DFT results

optB88-vdW run on orthorhombic MnCo in Pmma, orthorhombic, under biaxial strain of -0.5% in the (001) plane finished: DOS within ~0.2 eV of EF = 1.000 states/eV per atom, average vF = 2.791 10⁵ m/s, E(ε) − E(0) = 0.981 meV per atom, average of the two in-plane principal stresses (tension taken as positive) = -3.031 GPa
rev-vdW-DF2 run on monoclinic CaThI4Br2 in C2, monoclinic (remark: doubtful: it includes the strain energy of another functional's geometry) finished: ΔH_mix relative to CaThI6 (C2/m) and CaThBr6 (C2/m) = 8.463 meV per atom
DFT-HSE06 run on MgBeGe2As2P2 in C2 finished: theoretical band-gap energy = 1.41 eV
DFT-PBEsol run on InGa2BAs4 in Pm finished: enthalpy of formation = -0.03 eV atom⁻¹
DFT-PBEsol run on chalcopyrite ZnSiN2, under biaxial strain of +2% in the (110) plane, other dimensions fixed (remark: without LO-TO splitting) finished: highest optical phonon frequency at Γ = 835 1/cm
HISS run on MoPt2 in Immm finished: theoretical band-gap energy = 0.00 eV
SOGGA run on monoclinic In4NSbPAs in Cm, monoclinic, uniaxial [010] strain of +1.5% finished: E(ε) − E(0) = 0.631 meV per atom, σ_uniaxial (tensile > 0) = 0.676 GPa
evGW@r²SCAN run on trigonal Mg2Be2SSe3 in P3m1, trigonal finished: theoretical smallest direct gap = 5.032 eV